Calculated properties

At the r2SCAN level, the (1 0 1) facet of NdRh₃Si₂ (neodymium rhodium silicide) (Imma) (top layer half a layer of Rh, then 2 Si) shows a change in distance of the outermost Rh atoms from the slab midplane on relaxation of -0.29 Å. At the r2SCAN level, the (101) surface of LiPN2 (I-42d) (ending in half a plane of N over Li) shows a change in distance of the outermost N atoms from the slab midplane on relaxation of 0.10 Å.